DFT results

r2SCAN+rVV10//rev-vdW-DF2 predicts that the reaction CCNH2* → CCNH* + H* on Ni/Si-terminated NiSi(111) (remark: not checked against measurements) has an energy of reaction with all species adsorbed separately of -0.67 eV.

rev-vdW-DF2//r2SCAN+rVV10 gives the reaction Mo(CO)6 → Mo(CO)5* + CO at a full inhibitor layer of butanoic acid (bound by nPrCOOH + OH* → C4H7O2* + H2O; 4.5 per nm²), less one molecule per cell, on amorphous Al2O3 with 7.2 OH per nm² (1.11 nm² cell) (remark: not checked against measurements; one patch of a glass that a learned potential made; the reference layer relaxed to a lower form; the slab has a lower form) a final-state energy with products adsorbed, relative to reactants at infinite separation of 1.24 eV and an overall reaction energy, separated reactants to separated products of 1.26 eV.

r2SCAN+rVV10//rev-vdW-DF2 gives cyclo[C(CH3)CH2CH2CH2CH]* → cyclo[C(CH3)CH2CH2CHCH]* + H* on the Sc/Si-terminated ScSi(010) surface (axes c < a < b) (remark: the same calculation in rev-vdW-DF2 missed its lab check; the program warned about an electronic state) a transition-state energy relative to the adsorbed reactant of 0.72 eV and an ETS relative to the gas-phase reactant of -0.20 eV.

r2SCAN ΔSCF gives a substitutional Se impurity at the N site in β-Si3N4 (charge -3, on the N site with 3 Si at 1.73 to 1.74 Å, atom: Se with 5 Si at 2.30 to 2.90 Å and 6 N at 2.67 to 2.93 Å, part of the defect) (remark: such values missed their lab check, which had only other elements) a Se 3d BE shift referenced to the selenium-on-nitrogen defect with charge +1 of -4.70 eV, an initial-state Se 3d binding-energy shift with respect to the Se_N defect with charge +1 of -4.29 eV and a final-state screening term in ΔEB(Se 3d) relative to Se_N(q = +1) of -0.41 eV.

rev-vdW-DF2 predicts that the band of the bend of OH bonded to Si (mixed with the Si-O stretch of OH bonded to Si; motion of the slab's own bonds; the higher in wavenumber of 2 such; one mode per cell) on dehydrated a-SiO2 with 1.4 free OH groups per nm² and strained, exposed Si atoms (1.5 nm² per periodic cell) (remark: such values missed their lab check in r2SCAN+rVV10; one small patch, and a learned potential made the glass) has a harmonic frequency of 851 cm⁻¹.

r2SCAN meta-GGA gives an O atom (bonded to 1 In and 3 Zn; to 1 In and 4 Zn without the defect; 3.80 Å from the defect) at an O vacancy holding one H (charge -1; as H on metal; the missing O was bonded to 1 In and 3 Zn; nearest metals In at 1.4 Å, Zn at 1.8 Å, Zn at 2.1 Å, Zn at 2.7 Å and Zn at 3.3 Å) in indium zinc oxide (amorphous, 1 In per 3 Zn) (remark: such values missed their lab check; a learned potential made the glass; it may ionize in a larger cell; metals trap two of the electrons, and in HSE06 such forms are almost never as stable as charge +1) a C_Q(¹⁷O) of 2.39 MHz and an asymmetry parameter of the nuclear quadrupole interaction of 0.83.

HSE06 on r2SCAN+rVV10 geometries predicts that a substrate-free ZrO2 film 3 cation layers thick, cut parallel to the (101) plane of the monoclinic P21/c crystal (unpassivated) (remark: this method missed its lab check; it may have no barrier to the lower form; only metastable; the k-mesh can miss a band edge) has a bulk-referenced ionization potential (average of the two surfaces) of 8.32 eV.

HSE06-D3(BJ)//r2SCAN+rVV10 gives the reaction CH3(g) + H* → CH4(g) (abstraction by a radical) at a surface Ga atom on H-precovered GaN(0001) (H adatoms at 0.75 per surface atom, 1.05 nm² cell) (remark: r2SCAN+rVV10 missed its lab check on barriers) an activation barrier from the adsorbed state of 0.76 eV, an ETS relative to separated reactants of -0.09 eV and an energy barrier of the reverse surface reaction, from adsorbed products of 1.45 eV.

r2SCAN+rVV10 gives NH_Se in free-standing monolayer 1T-PtSe2 (remark: a lower bound, as the guest's own compounds aren't counted; not checked against measurements) a formation energy of the defect in its neutral state, Pt-rich, with N from N2 gas and H from H2 gas of 0.74 eV and a formation energy of the defect in its neutral state, Se-rich, with N from N2 gas and H from H2 gas of 1.27 eV.

r2SCAN+rVV10 gives the reaction Hf-O + NH3 → Hf-NH2 + H-O of one molecule with one Hf-O bond in amorphous HfSiO4 (at one 1.97 Å bond picked for a low transition state and for a low product, with the attacked Hf bonded to 6 O, and the leaving O to 2 Hf at an angle of 107° to the bond) (remark: this method missed its lab check on reaction energies; a learned potential made the glass; other bonds change too; the search is unsure in glasses with a metal; the attacked bond doesn't fully break) an energy of the product minus that of the free molecule plus the empty glass of -1.11 eV.

r2SCAN+rVV10 gives Nb-doped monoclinic Hf0.5Zr0.5O2 (P21/c) with 12.5% of cation sites doped and charge-compensating cation vacancies on 3.12% of cation sites (stress-free, Zr14Hf13Nb4O64 SQS supercell, one configuration) a mean atomic charge of Nb from Bader analysis of 2.85 e, a mean atomic charge of Hf from Bader analysis of 2.72 e, a mean atomic charge of Zr from Bader analysis of 2.68 e and a mean atomic charge of O from Bader analysis of -1.32 e.

PBE0-D3(BJ) on r2SCAN+rVV10 geometries gives the reaction P-O + HF → P-F + H-O of one molecule with one P-O bond in phosphorus-doped oxide (PSG) with 1 P per 8 Si (Si32P4O74 cell) (one reaction site chosen for a low transition state: 1.58 Å bond, attacked P 4-fold coordinated by O, leaving O linked to 1 P and 1 Si at 137° from the bond) (remark: the glass is a bond-switching model; the highest of 2 saddles; the H passes by way of another atom; a higher saddle may lie on the way) a calculated gamma-point energy gap of the simulation cell at the TS geometry of 7.41 eV.